First-principles data

* magnesium tungsten oxide [Pbcn]: DFT-r2SCAN electric field gradient V_zz at Mg -1.38 ×10²¹ V/m², electric field gradient asymmetry η at the magnesium nucleus 0.64, absolute value of the nuclear quadrupole coupling constant of magnesium 6.63 MHz, highest ν_NQR(Mg) 1.86 MHz, electric field gradient V_zz at W -53.0 ×10²¹ V/m², electric field gradient asymmetry η at the tungsten nucleus 0.32
* Cu8Zn3 [C2/m]: DFT-r2SCAN small-sphere absorption in water over the 400–700 nm range 30 μm²/μm³, small-sphere absorption in water over the 700–1350 nm range 0.51 μm²/μm³
* Ba₂Al₂Sn₅ [P4/mmm]: DFT-r2SCAN Ba 5p PDOS per atom integrated over occupied states 6.0, occupied Ba 5p band centre relative to E_F -13.65 eV, Al 3p PDOS per atom integrated over occupied states 2.3, occupied Al 3p band centre relative to E_F -3.41 eV, Sn 5s PDOS per atom integrated over occupied states 1.6, occupied Sn 5s band centre relative to E_F -6.83 eV
* SrPdAuIn₂ [P4/nmm]: DFT-r2SCAN Im ε_inter at ħω = 3 eV 5.5, Im ε_inter at ħω = 5 eV 4.7
* TaNi2B2 [Cmc21]: DFT-r2SCAN hyperbolic spectral bandwidth Δ(ħω) 0.00 eV, mean interband ε″ (800–2500 nm) 42
* Na5RhO4 [C2/m]: DFT-r2SCAN separation of the two highest valence bands in the VBM spin channel 0.59 eV
* Ru₄RhAl₅ [P4/mmm]: DFT-r2SCAN Im ε_inter at ħω = 3 eV 10, Im ε_inter at ħω = 5 eV 5.6
* BiGaTe [Cm]: r2SCAN+rVV10 ΔE_f -0.23 eV/atom
* Mn₃PdO₈ [R3̄m]: DFT-HSE06 computed bandgap energy 3.03 eV
* Pd₃Ag₂Al [Cmmm]: DFT-r2SCAN small-sphere absorption in water over the 400–700 nm range 23 μm²/μm³, small-sphere absorption in water over the 700–1350 nm range 4.7 μm²/μm³
* MnNi₄ [Immm]: DFT-r2SCAN Mn 3d PDOS per atom integrated over occupied states 5.7, occupied Mn 3d band centre relative to E_F -2.68 eV, Ni 3d PDOS per atom integrated over occupied states 8.8, occupied Ni 3d band centre relative to E_F -2.30 eV
* CuAgGa2 [R3m]: DFT-r2SCAN volume 15.4 Å^3/atom
* Ra2I3Br [C2/m]: r2SCAN+rVV10 I 5p PDOS per atom integrated over occupied states 5.8, DOS-weighted average of E − E_VBM over occupied I 5p states -1.00 eV, Br 4p PDOS per atom integrated over occupied states 5.8, DOS-weighted average of E − E_VBM over occupied Br 4p states -1.58 eV
* NaLaCd₂O₄ [I4/mmm]: r2SCAN shifted to the HSE06 gap long-wavelength index of refraction 2.10, ε_inf 4.42, 589 nm refractive index 2.20, Δn (long-wavelength limit) 0.004, birefringence (λ = 589 nm) 0.015, photon energy at which the direct absorption coefficient reaches 1 μm⁻¹ 2.69 eV
* ordered Ga₁.₅Al₀.₅O₃ [P1̄]: DFT-r2SCAN bulk modulus divided by modulus of rigidity 2.15, speed of sound (longitudinal) 7.50 km/s, shear wave velocity 4.02 km/s, mean sound speed 4.49 km/s, Θ_D 617 K, minimum lattice contribution to the thermal conductivity 1.8 W/(m K)
* potassium sulphite [P3̄m1]: DFT-r2SCAN absolute value of the nuclear quadrupole coupling constant of oxygen 7.35 MHz, highest ν_NQR(O) 2.20 MHz